Calculated properties

formula, theory, remark, out-of-plane static permittivity of the film's bulk crystal, electronic contribution to the film material's bulk dielectric constant along the normal
R-3m YOF(0001) on monolayer GaSe, r2SCAN+rVV10, this method missed its lab check, 11.3, 3.11